At the HSE level, Si(Te) in trigonal tellurium shows a Si–Te nearest-neighbour bond length for charge 0 of 2.53 angstrom, a distance of the Si atom from the lattice site, charge 0 of 0.80 angstrom, a Si–Te nearest-neighbour bond length for charge -2 of 2.65 angstrom and a distance of the Si atom from the lattice site, charge -2 of 0.10 angstrom.
According to r²SCAN+rVV10, Si(As) in alpha-arsenic(III) telluride (Wyckoff letter i, multiplicity 4, bonded to 6 Te, mean bond length 2.87 Å) has a Si–Te nearest-neighbour bond length for charge +1 of 2.67 angstrom, a distance of the Si atom from the lattice site, charge +1 of 0.07 angstrom, a Si–Te nearest-neighbour bond length for charge 0 of 2.68 angstrom, a distance of the Si atom from the lattice site, charge 0 of 0.04 angstrom, a Si–Te nearest-neighbour bond length for charge -1 of 2.72 angstrom and a distance of the Si atom from the lattice site, charge -1 of 0.09 angstrom.
According to HSE, Si(i) in rhombohedral antimony tritelluride (R-3m) has a Si–Te nearest-neighbour bond length for charge +2 of 2.53 angstrom.
At the r²SCAN+rVV10 level, Si(Mo) in α-molybdenum(IV) telluride shows a Si–Te nearest-neighbour bond length for charge +2 of 2.62 angstrom, a distance of the Si atom from the lattice site, charge +2 of 1.14 angstrom, a Si–Te nearest-neighbour bond length for charge 0 of 2.62 angstrom, a distance of the Si atom from the lattice site, charge 0 of 0.98 angstrom, a Si–Te nearest-neighbour bond length for charge -1 of 2.61 angstrom and a distance of the Si atom from the lattice site, charge -1 of 0.92 angstrom.